Computed values

PBE+D3(BJ) predicts that the v_S[0] defect (site 2 of 5) in Hf3Zr2S10 (P-3m1) (relative to the pure elements, supercell of 45 atoms) has a ΔEf of 3.56 eV. LDA predicts that a neutral Ti vacancy in WTiC2 (R-3m) (28-atom cell, from the pure elements) (remark: doubtful: it includes the strain energy of another functional's geometry) has a ΔEf of 5.65 eV. PET-OMat-S (machine-learned potential) gives the v_Te[0] defect (site 2 of 4) in WMo3Te8 (Pmm2) (relative to the pure elements, supercell of 24 atoms) (remark: doubtful: it includes the strain energy of another functional's geometry) a ΔEf of 2.69 eV. PBEsol gives the v_O[0] defect (next to 1 Sc and 1 Ta) in Ba2ScTaO6 (P4/mmm) (relative to the pure elements, supercell of 30 atoms) a ΔEf of 6.15 eV. MACE-MPA-0 (machine-learned potential) gives the v_In[0] defect in Li2LuIn (Fm-3m) (relative to the pure elements, supercell of 32 atoms) a ΔEf of 3.12 eV. r²SCAN gives the v_Ge[0] defect (next to 4 Si) in SiGe (R3m) (32-atom cell, Ge-rich growth conditions) (remark: doubtful: it includes the strain energy of another functional's geometry) a ΔEf of 3.64 eV. PET-OMat-S (machine-learned potential) predicts that a neutral As vacancy (site 2 of 3) in Al6PAs3Sb2 (Cm) (36-atom cell, from the pure elements) has a ΔEf of 3.77 eV. PBEsol gives the v_S[0] defect (site 3 of 4) in a sheet of Mo3S4Te2 (relative to the pure elements, supercell of 27 atoms) a ΔEf of 3.22 eV.